compound  system  theory  remark  lower bound on log₁₀(r_Cu,ox/r_SiOCH) for oxidized Cu at 150 °C  upper limit of lg(R_Cu,ox/R_SiOCH) at T = 150 °C
Cu2O(100) at a bridging OH coverage of 5.6 nm⁻² (a proxy for the native oxide on Cu) versus methyl-modified amorphous SiO2 at Si-CH3 and OH coverages of 2.8 and 1.4 nm⁻², respectively (a proxy for SiOCH)  initial uptake of bis(ethylcyclopentadienyl)ruthenium after the inhibitor acetylacetone (enol) (100 Pa; a layer with a one-molecule gap in each cell wherever it stays), P_prec = 10 Pa  transition-state theory on optB88-vdW//r2SCAN+rVV10 (no better than guessing on published processes)  r2SCAN+rVV10 missed its lab check on sticking probabilities; first steps on ideal surfaces, not a film's selectivity; one patch of a glass that a learned potential made; the limits are for a further step that takes 1 s or no time; the slab may have a lower form; this approach missed its lab check on selectivity; uptake on SiOCH may be too high; uptake on oxidised Cu may be too low  4.7  8.4